Calculated properties

| Crystal | Symmetry | Method | Mean Bader basin volume V_Bader of Co [Å^3] | Mean Bader basin volume V_Bader of Rh [Å^3] | Mean Bader basin volume V_Bader of Zn [Å^3] |
|---|---|---|---|---|---|
| intermetallic CoRh₆Zn | C2/m | r2SCAN meta-GGA | 10.2 | 14.5 | 10.3 |